DFT results

* rubidium tungsten oxide RbW$_{2}$O$_{6}$ (Fd-3m), (001) in-plane biaxial strain of +1.6%: DFT (LDA) mean in-plane stress, positive in tension 3.723 GPa
* ordered Zr$_{0.25}$Hf$_{0.75}$O$_{2}$ (C222): DFT-HSE06 theoretical smallest direct gap 5.899 eV
* lead zirconium tin oxide Pb$_{2}$ZrSnO$_{6}$ (P4/mmm): DFT-PBEsol (remark: doubtful) hole mass (harmonic mean over directions) 1.624 m_e
* MnPtCoNi5 (Pmmm): DFT-PBE theoretical band gap 0.00 eV
* ordered Ge$_{0.9}$Si$_{0.1}$ (I-4m2), strained +2.4% in shear between [001] and [100]: DFT-PBE (remark: doubtful: so small a gap may close between the k-points) theoretical band gap 0.02 eV
* ordered AlP$_{0.5}$As$_{0.5}$ (Cm), (001) in-plane biaxial strain of +0.8%: DFT-PBE lattice constant a 6.938 Å, lattice constant b 12.02 Å, lattice constant c 6.864 Å, density 2.954 g/cm³, mean distance to the nearest neighbour 2.418 Å, shortest distance from P to its first shell of neighbours 2.394 Å
* MgNiZn intermetallic (Imma), under an applied pressure of 9 GPa: PET-OMat-S (machine-learned potential) volume 13.5 Å³ per atom
* Zn$_{2}$PI, free-standing 2D crystal: DFT-PBEsol mean in-plane Young's modulus of the sheet 61.38 N/m